InSc<sub>3</sub>N<sub>3</sub>Sb (No. 156) by HSE06 → calculated E<sub>g</sub> 0.00 eV
silver metasilicate (No. 19) by r2SCAN → distance from Ag to its farthest first-shell neighbor 2.902 Å
Pb<sub>4</sub>Sn<sub>2</sub>Se<sub>5</sub>Te (No. 156), strained +2.4% in shear between [1-100] and [11-20] by LDA → calculated E<sub>g</sub> 0.00 eV
TiGa2 (Cmmm), -2.4% uniaxial strain along [010] by r2SCAN → calculated E<sub>g</sub> 0.00 eV
Mn2Ge (P63/mmc), -3% uniaxial strain along [0001] by PET-OMat-S (machine-learned potential) → strain energy E<sub>s</sub> 8.225 meV atom⁻¹, σ (uniaxial, tension positive) -7.284 GPa
Li<sub>2</sub>HgSiS<sub>2</sub>Se<sub>2</sub> (No. 42) by r2SCAN+D3(BJ) → formation energy -0.95 eV atom⁻¹
WCu<sub>8</sub> (No. 139) by HSE06 → formation energy 0.25 eV atom⁻¹
Ca6SO2I6 (P-31m) by HSE06+D3(BJ) → lowest optical-branch frequency at the BZ center (negative for an imaginary mode) 41.99 cm-1